DFT results

- Nb3VAu2 (#1): PBEsol mean density of states in a window of roughly ±0.4 eV centred on EF 0.713 states/eV per atom, relative energy E_rel (reference: Amm2 ordering) 8.045 meV/atom
- HfTi3Co2Au2 (#8), at 10 GPa: mBEEF mean density of states in a window of roughly ±0.4 eV centred on EF 0.748 states/eV per atom